Computed values

SrLaTi2O6 (space group I-42m), neutral La-on-Ti antisite, 40-atom cell by r²SCAN => average displacement of first-nearest-neighbor atoms away from the defect site 0.215 Å, largest displacement of a host atom 0.641 Å